WC run on Nb3 Si6 Ti7 in P-62m, No. 189 finished: density of electronic states g(E) within roughly 0.4 eV on either side of the Fermi level = 0.860 states/eV per atom
DFT-r2SCAN run on Cd4Se3Te in P3m1, Sb substituting for Cd (site 2 of 4), 1 in 16 (remark: doubtful: the moment doesn't fit the electron count, so bands are partly filled on this k-mesh) finished: total magnetic moment per cell = 0.784 μB, largest atomic spin magnetic moment = 0.221 μB